DFT results

When an unsupported 6-cation-layer HfO₂ (010) slab cleaved from the antipolar Pbca phase (indexed with a = 10.0 Å, b = 5.2 Å, c = 5.0 Å, coverage of 2 HF per 50 Å² on each surface) is calculated with r²SCAN+rVV10 (remark: not checked against measurements), the tensile surface stress along the 5.04 Å in-plane lattice vector (compression negative) is 0.08 N/m, the transverse surface stress (90° to the 5.04 Å cell axis, tensile > 0) is -0.18 N/m and the unsigned shear surface stress along the cell's 5.04 Å side is 0.00 N/m.
When the band of the Si-O stretch of OH bonded to Hf and Si (one mode per cell) at the reacting site after the step O-HfBr3* + NH3 → O-HfBr2(NH2)* + HBr (earlier: HfBr4 binds at O-H and loses Br as HBr) on OH-terminated α-cristobalite SiO₂(101) with 4.9 single Si-OH groups per nm² (computational cell 1.6 nm² in area) is calculated with r²SCAN+rVV10 (remark: not checked against measurements; the product may have lower forms), the IR intensity per cell with the field normal to the surface is 53 km/mol.